Computed values

| compound | case | theory | remark | result |
|---|---|---|---|---|
| a-InGaZnO (In:Ga:Zn = 1:2:1) | O atom (bonded to 1 In and 2 Ga; 3.30 Å from the defect) at an O vacancy holding one H (charge +1; as H on metal; the missing O was bonded to 1 In and 2 Ga; nearest metals Ga at 1.7 Å, In at 2.7 Å, Ga at 2.9 Å, Ga at 3.0 Å and Zn at 3.1 Å) | HSE06 on r2SCAN geometries | such values missed their lab check; a learned potential made the glass | ¹⁷O quadrupole coupling C_Q (eQV_zz/h) 4.63 MHz |
| amorphous InZnO_x (In/Zn = 5/1) | O atom (bonded to 4 In; 3.01 Å from the defect) at an O vacancy holding two H (charge 0; as two H on metals; the missing O was bonded to 3 In; nearest metals In at 2.0 Å, In at 2.1 Å, In at 2.2 Å, In at 3.3 Å and Zn at 3.3 Å) | HSE06 on r2SCAN geometries | such values missed their lab check; a learned potential made the glass | ¹⁷O quadrupole coupling C_Q (eQV_zz/h) 1.92 MHz |
| amorphous GaZnO_x (Ga/Zn = 1/1) | O atom (bonded to 2 Ga and 1 Zn; 2.94 Å from the defect) at an O vacancy (charge +2; the missing O was bonded to 2 Ga and 1 Zn; nearest metals Zn at 2.5 Å, Ga at 2.9 Å, Ga at 2.9 Å, Zn at 2.9 Å and Ga at 3.1 Å) | LAK on r2SCAN geometries | such values missed their lab check; a learned potential made the glass; includes a lasting rearrangement of the glass | ¹⁷O quadrupole coupling C_Q (eQV_zz/h) 6.06 MHz |
| amorphous InGaO_x (In/Ga = 3/1) | O atom (bonded to 3 In and 1 Ga; 2.19 Å from the defect) at interstitial H (charge -1; as a hydroxyl; nearest metals Ga at 2.4 Å, In at 2.6 Å, In at 2.7 Å, In at 2.8 Å and In at 2.9 Å) | LAK on r2SCAN geometries | such values missed their lab check; a learned potential made the glass; metals trap two of the electrons, and in HSE06 such forms are almost never as stable as charge +1; includes a lasting rearrangement of the glass | ¹⁷O quadrupole coupling C_Q (eQV_zz/h) -1.00 MHz |
| amorphous InZnO_x (In/Zn = 1/2) | O atom (bonded to 1 In and 3 Zn; 3.18 Å from the defect) at an O vacancy holding two H (charge 0; as two H on metals; the missing O was bonded to 2 In and 2 Zn; nearest metals Zn at 1.9 Å, In at 2.4 Å, Zn at 2.6 Å, In at 2.8 Å and Zn at 3.0 Å) | r²SCAN | such values missed their lab check; a learned potential made the glass | ¹⁷O quadrupole coupling C_Q (eQV_zz/h) -2.38 MHz; quadrupolar asymmetry parameter ηQ 0.70 |
| a-InGaZnO4 (low density, 5.24 g/cc) | O atom (bonded to 2 In, 1 Ga and 1 Zn; 2.61 Å from the defect) at an O vacancy with one H 2.5 Å away (charge -1; as H on metal; the missing O was bonded to 2 In and 2 Zn; the metals nearest to the vacant site are In at 1.7 Å, Zn at 1.8 Å, In at 2.1 Å, Zn at 2.3 Å and Ga at 3.4 Å) | HSE06 on r2SCAN geometries | such values missed their lab check; a learned potential made the glass; it may ionize in a larger cell; metals trap two of the electrons, and in HSE06 such forms are almost never as stable as charge +1 | ¹⁷O quadrupole coupling C_Q (eQV_zz/h) -3.29 MHz |
| amorphous GaZnO_x (Ga/Zn = 2/1) | O atom (neighbours Ga at 1.81 Å (which has 4 O), Zn at 1.93 Å (4 O), Ga at 1.93 Å (5 O); 3.43 Å from the defect) at an O vacancy (charge +2; the missing O was bonded to 2 Ga and 1 Zn; nearest metals Ga at 1.9 Å, Ga at 2.0 Å, Zn at 2.0 Å, Zn at 3.2 Å and Ga at 3.3 Å) | r²SCAN | such values missed their lab check; a learned potential made the glass; includes a lasting rearrangement of the glass | ¹⁷O quadrupole coupling C_Q (eQV_zz/h) 5.44 MHz; quadrupolar asymmetry parameter ηQ 0.31 |
| amorphous GaZnO_x (Ga/Zn = 1/2) | O atom (bonded to 2 Ga and 1 Zn at 1.83 to 1.91 Å), quenched structure 5, no defects | LAK on r2SCAN geometries | such values missed their lab check; a learned potential made the glass | ¹⁷O quadrupole coupling C_Q (eQV_zz/h) 5.44 MHz |
| a-InGaZnO (In:Ga:Zn = 3:2:1) | O atom (bonded to 1 In and 2 Ga; 3.84 Å from the defect) at an O vacancy holding one H (charge -1; as H on metal; the missing O was bonded to 1 In, 1 Ga and 1 Zn; nearest metals In at 1.7 Å, Ga at 1.8 Å, Ga at 2.7 Å, Ga at 3.1 Å and In at 3.7 Å) | r²SCAN | such values missed their lab check; a learned potential made the glass; metals trap two of the electrons, and in HSE06 such forms are almost never as stable as charge +1; includes a lasting rearrangement of the glass | ¹⁷O quadrupole coupling C_Q (eQV_zz/h) 6.01 MHz; quadrupolar asymmetry parameter ηQ 0.12 |
| a-InGaZnO (In:Ga:Zn = 5:1:6) | O atom (neighbours In at 2.03 Å (which has 5 O), In at 2.08 Å (3 O), In at 2.09 Å (5 O); 2.55 Å from the defect) at an O vacancy (charge 0; the missing O was bonded to 3 In; nearest metals In at 1.5 Å, In at 2.2 Å, In at 2.6 Å, In at 3.5 Å and Zn at 3.5 Å) | HSE06 on r2SCAN geometries | such values missed their lab check; a learned potential made the glass; includes a lasting rearrangement of the glass | ¹⁷O quadrupole coupling C_Q (eQV_zz/h) 6.37 MHz; quadrupolar asymmetry parameter ηQ 0.40 |
| a-InGaZnO (In:Ga:Zn = 2:3:1) | O atom (bonded to 1 In and 2 Ga; 2.45 Å from the defect) at interstitial H (charge +1; as a hydroxyl; nearest metals Zn at 2.3 Å, Zn at 2.4 Å, Ga at 2.4 Å, Ga at 2.5 Å and In at 3.0 Å) | HSE06 on r2SCAN geometries | such values missed their lab check; a learned potential made the glass | ¹⁷O quadrupole coupling C_Q (eQV_zz/h) 4.37 MHz |
| a-InGaZnO (In:Ga:Zn = 4:1:1) | O atom (bonded to 4 In at 2.09 to 2.27 Å), quenched structure 7, no defects | LAK on r2SCAN geometries | such values missed their lab check; a learned potential made the glass | ¹⁷O quadrupole coupling C_Q (eQV_zz/h) -1.42 MHz |